{"formula": "amorphous InGaZnO4 of low density (5.24 g/cm³)", "case": "Ga atom (neighbours O at 1.84, 1.85 and 1.95 Å; H at 1.57 Å; nearest metal Ga at 3.10 Å; 1.57 Å from the defect) at an O vacancy holding one H (charge +1; as H on metal; the missing O was bonded to 2 Ga and 1 Zn; nearest metals Ga at 1.9 Å, Zn at 2.7 Å, Ga at 3.1 Å, Zn at 3.2 Å and Ga at 3.3 Å)", "xc": "r2SCAN ΔSCF", "remark": "not checked against measurements; a learned potential made the glass; without the cell's charged background, about 0.2 eV higher per unit of positive charge", "Ga 2p binding energy relative to the average for gallium in the defect-free film [eV]": -0.32}